Computed values

| Formula | Symmetry | Functional | Remark | Result |
|---|---|---|---|---|
| LiK3P2O7 | C222_1, no. 20 | r²SCAN | signs depend on the cell's orientation | piezoelectric modulus d14 1.3 pC/N; piezoelectric modulus d25 1.6 pC/N; piezoelectric modulus d36 5.4 pC/N |
| BeCN2 | Cm, no. 8 | r²SCAN+rVV10 and r²SCAN | signs depend on the cell's orientation | piezoelectric modulus d11 -6.8 pC/N; piezoelectric modulus d12 0.1 pC/N; piezoelectric modulus d13 0.7 pC/N; piezoelectric modulus d15 0.1 pC/N; piezoelectric modulus d24 0.5 pC/N; piezoelectric modulus d26 3.8 pC/N |
| GaMnNd3S7 | P6_3, no. 173 | r²SCAN and HSE06 | signs depend on the cell's orientation | piezoelectric modulus d14 -1.0 pC/N; piezoelectric modulus d15 2.0 pC/N; piezoelectric modulus d31 14.8 pC/N; piezoelectric modulus d33 -42.0 pC/N |
| VAgP2Se6 | P1, no. 1 | r²SCAN+rVV10 and HSE06 | signs depend on the cell's orientation | piezoelectric modulus d21 -2.8 pC/N; piezoelectric modulus d22 2.2 pC/N; piezoelectric modulus d23 0.8 pC/N; piezoelectric modulus d24 1.2 pC/N; piezoelectric modulus d25 -1.9 pC/N; piezoelectric modulus d26 0.0 pC/N |
| Al2Cu2Te3Se | C2, no. 5 | r²SCAN+rVV10 and r²SCAN | signs depend on the cell's orientation | piezoelectric modulus d34 0.5 pC/N; piezoelectric modulus d36 -0.2 pC/N |
| HgB4O7 | Pmn21 | r²SCAN | signs depend on the cell's orientation | piezoelectric modulus d15 11.2 pC/N; piezoelectric modulus d24 7.9 pC/N; piezoelectric modulus d31 3.5 pC/N; piezoelectric modulus d32 3.1 pC/N; piezoelectric modulus d33 1.4 pC/N |
| K2LiBO3 | C2 | r²SCAN | signs depend on the cell's orientation | piezoelectric modulus d34 -1.3 pC/N; piezoelectric modulus d36 -4.1 pC/N |
| ZnGeS3O12 | R3c, no. 161 | r²SCAN | signs depend on the cell's orientation | piezoelectric modulus d15 -3.7 pC/N; piezoelectric modulus d22 2.5 pC/N; piezoelectric modulus d31 -0.3 pC/N; piezoelectric modulus d33 0.5 pC/N |
| Na3P3O6N3H3·H2O | C2 | r²SCAN | signs depend on the cell's orientation | piezoelectric modulus d14 -2.5 pC/N; piezoelectric modulus d16 3.3 pC/N; piezoelectric modulus d21 -0.8 pC/N; piezoelectric modulus d22 0.7 pC/N; piezoelectric modulus d23 0.5 pC/N; piezoelectric modulus d25 -0.5 pC/N |
| AlGaS3 | Cc, no. 9 | r²SCAN | signs depend on the cell's orientation | piezoelectric modulus d11 -2.4 pC/N; piezoelectric modulus d12 -1.3 pC/N; piezoelectric modulus d13 1.0 pC/N; piezoelectric modulus d15 -4.2 pC/N; piezoelectric modulus d24 -5.1 pC/N; piezoelectric modulus d26 -2.0 pC/N |
| Ru2SbAs3 | Pm | r²SCAN | signs depend on the cell's orientation | piezoelectric modulus d11 -0.5 pC/N; piezoelectric modulus d12 0.2 pC/N; piezoelectric modulus d13 0.1 pC/N; piezoelectric modulus d15 0.1 pC/N; piezoelectric modulus d24 0.1 pC/N; piezoelectric modulus d26 -1.6 pC/N |
| La3Si2O7Cl3 | P2_1, no. 4 | r²SCAN | signs depend on the cell's orientation | piezoelectric modulus d34 -5.5 pC/N; piezoelectric modulus d36 3.6 pC/N |